Calculated properties

- silver pertechnetate [I4$_{1}$/a], neutral Ag$_\text{Tc}$ center, calculated in a cell of 24 atoms: HSE06 calculated max. energy gap near E$_{F}$ 0.363 eV, calculated E$_{gap}$ (HOMO-LUMO) 0.000 eV
- In$_{2}$SeS [P$\bar{6}$m2], neutral Va$_\text{Se}$ center, calculated in a cell of 32 atoms: HSE06 calculated max. energy gap near E$_{F}$ 0.960 eV, calculated E$_{gap}$ (HOMO-LUMO) 0.960 eV